At the DFT-PBEsol level, Zr5CuBi3 (P63/mcm) (partner: MgO(001)) shows a work of adhesion to MgO(001) by PBEsol of 0.58 J/m², a wetting ratio with MgO(001) by PBEsol of 0.25 and an energy of the interface with MgO(001) by PBEsol of 1.62 J/m².